Calculated properties

At the HSE06 level, Mo<sub>2</sub>WAl (P4/mmm) shows a volume of 15.3 Å³ per atom.
According to HSE06, Ca<sub>2</sub>Ag<sub>3</sub>AuGe<sub>2</sub>S<sub>4</sub>Se<sub>4</sub> (P2) has a volume of 25.1 Å³ per atom.
According to PET-OMat-S (machine-learned potential), Mg<sub>4</sub>RhNi (P4/mmm) has a volume of 17.0 Å³ per atom.
At the PBEsol level, CsIF (I4/mmm) shows a volume of 33.2 Å³ per atom.
At the PET-OMat-S (machine-learned potential) level, TiMoC (R3m) shows a volume of 12.8 Å³ per atom.
At the LDA level, TaV<sub>2</sub>SnS<sub>8</sub> (P2/m) (remark: doubtful) shows a volume of 18.0 Å³ per atom.
At the HSE06 level, Ca8As4BrClI2 (P2/m) shows a volume of 29.6 Å³ per atom.
According to PET-OMAD-S (machine-learned potential), La<sub>2</sub>AgAuSi<sub>2</sub> (C2/m) has a volume of 22.4 Å³ per atom.
According to PBEsol, GaBSi<sub>4</sub>P<sub>2</sub> (I-4) has a volume of 17.4 Å³ per atom.
According to HSE06, Bi<sub>2</sub>Ge<sub>2</sub>O<sub>7</sub> (C2/m) has a volume of 14.9 Å³ per atom.
At the SevenNet-0 (machine-learned potential) level, LuSc<sub>3</sub>Ni<sub>2</sub>Ga<sub>2</sub> (I4mm) shows a volume of 18.0 Å³ per atom.
At the PBEsol level, Sc<sub>2</sub>IrNiPt<sub>2</sub> (C2/m) shows a volume of 15.8 Å³ per atom.